The reaction [C2H5O]* + MoOCl4 → Cl* + [C2H5O]MoOCl3 at a full inhibitor layer of ethanol (bound by EtOH + OH* → C2H5O* + H2O; 3.4 per nm²), less one molecule per cell, on amorphous SiO2 with 4.1 OH/nm² (1.45 nm² periodic slab, gas held at 10 Pa) was studied in transition-state theory on r2SCAN+rVV10 (remark: not checked against measurements; one patch of a glass that a learned potential made; the slab has a lower form; with estimated vibrations), where its lg(r_net / s⁻¹) per site, competing pathways excluded, T = 250 °C equals -4.7, its lg(r_net / s⁻¹) per site, competing pathways excluded, T = 400 °C equals -3.9 and its lg(r_net / s⁻¹) per site, competing pathways excluded, T = 550 °C equals -3.4.

Indium-site sodium in bixbyite In2O3 (space group Ia-3) (charge -1, spin 1/2, on the In site with 6 O at a mean 2.18 Å, about C1 symmetry, nucleus: In with 6 O at 2.08 to 2.40 Å, 2.4 Å from the atom with the most spin) was studied in DFT-HSE06 (remark: this charge is never the stable one), where its C_Q(¹¹⁵In) equals 130 MHz, its η_Q equals 0.33, its atomic spin population (Voronoi partitioning) equals -0.007 electrons, its net s-electron spin within the atom's projector augmented-wave sphere equals -0.009 electrons, its local p-channel spin population (PAW-sphere projection) equals -0.007 electrons and its integrated d spin density inside the atomic PAW sphere equals 0.006 electrons.

Within DFT-r2SCAN, LuRh3B2 (space group P6/mmm) (remark: not checked against measurements) is found to have a G/A (ballistic) across (0001) of 0.978 ×10¹⁵ S/m², a G/A (ballistic) across (10-10) of 0.321 ×10¹⁵ S/m², a G/A (ballistic) across (11-20) of 0.326 ×10¹⁵ S/m², a G/A (ballistic) across (10-11) of 0.835 ×10¹⁵ S/m² and a direction-averaged specific Sharvin conductance of 0.596 ×10¹⁵ S/m².

Ge-doped Rh(100) (one substitutional Ge in the topmost layer) was studied in BEEF-vdW on rescaled rev-vdW-DF2 geometries (remark: the same calculation in rev-vdW-DF2 missed its lab check on pure metals), where its substitution energy of Ge for Rh relative to bulk Ge and bulk Rh equals -1.59 eV and its segregation energy ΔE_seg referenced to a like site 3.7 Å beneath the surface (negative values favour this site) equals -0.98 eV.

Within r2SCAN+rVV10, one HF molecule on free-standing monolayer h-BN with a triangular nine-atom hole (six B and three N) whose 9 rim atoms each carry one H (in its physisorption well on the way in) is found to have a COM distance from the sheet midplane of 0.58 Å, an in-plane distance from the molecule's centre of mass to the defect centre of 0.95 Å, an angle between the line from the molecule's F to its H and the normal that points away from the sheet of 118 degrees, an atoms-in-molecules (AIM) net charge of the molecule of -0.08 e, a shortest H(molecule)–N(sheet) distance of 1.70 Å and a F-H bond length in the molecule of 0.972 Å.

Within r2SCAN+rVV10, a C atom (bonded to 3 H and C; one of 2 alike) of intact adsorbed acetone on bare Si(100), with buckled dimers (p(2×2)) (coverage 0.85 per nm²) is found to have a C–H bond length of 1.09 Å, a C–C bond length of 1.51 Å and a z coordinate relative to the highest non-hydrogen atom of the slab without adsorbate of 2.3 Å.

Ag2ScAl (space group Fm-3m) was studied in DFT-HSE06 (remark: not checked against measurements), where its G/A (ballistic) across (001) equals 0.483 ×10¹⁵ S/m², its G/A (ballistic) across (110) equals 0.499 ×10¹⁵ S/m², its G/A (ballistic) across (111) equals 0.532 ×10¹⁵ S/m² and its direction-averaged specific Sharvin conductance equals 0.508 ×10¹⁵ S/m².

Within DFT-PBEsol, t-phase ZrO2 (P42/nmc) with 6.25% Lu (cation-site basis) and 1.56% compensating O vacancies (O-site basis) (epitaxial constraint: polar phase (001), biaxial strain -2%, orientation of lowest energy for this phase, 1 SQS, Zr30Lu2O63) (remark: not checked against measurements) is found to have a shortest pseudocubic lattice parameter of 4.960 Å, an intermediate-length cell edge in the pseudocubic setting of 5.117 Å and a longest edge of the pseudocubic cell of 5.155 Å.